| crystal | space group | system | theory | remark | result |
|---|---|---|---|---|---|
| gas-phase dissociation ZrCl3(Me-amd) → ZrCl3 + Me-amd | - | Me-amd: N,N'-dimethylacetamidinato | ωB97M-V//ωB97X-D3(BJ) | not checked against measurements | bond dissociation energy at 0 K 4.73 eV |
| Ga-Zn-O in the amorphous phase (Ga:Zn at. ratio 1:5) | - | O atom (neighbours Zn at 1.88 Å (which has 2 O), Zn at 2.01 Å (3 O), Ga at 2.05 Å (5 O), Zn at 2.23 Å (4 O); 2.55 Å from the defect) at an O vacancy holding one H (charge 0; as H on metal; the missing O was bonded to 4 Zn; nearest metals Zn at 1.8 Å, Zn at 1.8 Å, Zn at 2.2 Å, Zn at 2.7 Å and Zn at 3.3 Å) | LAK on r2SCAN geometries | not checked against measurements; a learned potential made the glass; it may ionize in a larger cell; this form is never the stable one in HSE06 | isotropic ¹⁷O hyperfine coupling -59.5 MHz; principal ¹⁷O hyperfine value (smallest in size) -48.1 MHz; principal ¹⁷O hyperfine value (middle in size) -48.5 MHz; principal ¹⁷O hyperfine value (largest in size) -81.9 MHz |
| reaction Al(acac)(CH3)* → Al(acac)* + CH3* on Al-terminated θ-CuAl2(001) precovered with 10.9 O per nm² | - | 1.46 nm² cell, acac: acetylacetonate | optB88-vdW//rev-vdW-DF2 | this method puts whole depositions too far uphill; the surface itself rearranges; the layer rearranges into a lower form than its reference; an adsorbed state may be short-lived; the layer has a lower arrangement that the search missed; may include a further rebuilding of the surface | reaction energy (each species adsorbed separately) -0.30 eV |
| a-Si$_{2}$N$_{2}$O | - | reaction Si-O + HF → Si-F + H-O of one molecule with one Si-O bond, site selected as typical, Si–O distance 1.64 Å, first shell of 1 O and 3 N for the attacked Si and 2 Si for the leaving O, Si–O–Si = 114° | transition-state theory on r2SCAN+rVV10 | not checked against measurements; a learned potential made the glass; may be several orders of magnitude too high; the attacked bond doesn't fully break; no tunnelling or back reaction | log10 of the rate constant in s⁻¹ (once the molecule is beside the bond, 25 °C) -17.7; log10 of the rate per bond in s⁻¹ (in equilibrium with the gas at 1 bar, 25 °C) -24.1 |
| SiMe3(NHSiMe3) adsorbed on bare Si(100), with buckled dimers (p(2×2)) | - | coverage 0.85 per nm², reacted: split into SiC3H9 (on Si) and SiC3H10N (on Si), 1 Si-N bond opened | HSE06-D3//r2SCAN+rVV10 | the same calculation in r2SCAN+rVV10 missed its lab check; other products may be lower | reactive adsorption energy from the gas (negative if exothermic) -2.88 eV |
| InGaZnO4 | P2/m | vacancy of In next to interstitial H, with its cations ordered, in its lowest form at each charge | HSEsol | the supercell may bias an open shell's anisotropy; not checked against measurements | slope of the formation energy with tensile biaxial strain in the (001) plane (charge -1, Fermi level at the valence band top) 0 meV/%; slope of the formation energy with tensile strain under uniaxial stress along [100] (charge -1, Fermi level at the valence band top) 27 meV/% |
| beta-trisilicon tetranitride | - | platinum interstitial (Pt$_\text{i}$), charge -1, spin 1/2, about C3h symmetry, nucleus: Si with 4 N at 1.73 to 1.74 Å, 6.06 Å from the atom with the most spin, mean of 6 alike | DD-PBE0 on HSE06 geometries | this charge is never the stable one | net spin on the atom (in its Voronoi cell) 0.000 electrons |
| the gas-phase reaction SiH2I2 → SiI2 + H2 | - | - | ωB97M-V//PBE0-D3(BJ) | this method missed its lab check | activation enthalpy at 298 K (one step) 262.2 kJ/mol; Gibbs energy of activation at 298 K and 1 bar (one step) 260 kJ/mol; Gibbs energy of activation at 500 K and 1 bar (one step) 259 kJ/mol; Gibbs energy of activation at 700 K and 1 bar (one step) 258 kJ/mol |